Compound, Symmetry, Method, Crystallographic density Dx [g/cm^3], Formation energy ΔEcp relative to the most competing phases [meV/atom], Atomization energy per atom [eV atom⁻¹], Fermi-level density of states [per eV per atom]
Nb4Co4Si7, I4/mmm, r²SCAN, 6.92, -38, 5.79, 0.50